{"compound": "orthorhombic Zr3MnRb2O2F12", "space_group": "Imm2", "method": "r2SCAN+U+rVV10", "remark": "the magnetic order is undecided", "total magnetic moment per atom [μ_B/atom]": 0.00}
{"compound": "ZnRu2O4", "space_group": "Fd-3m", "method": "r2SCAN meta-GGA", "heat of formation [eV/atom]": -1.12}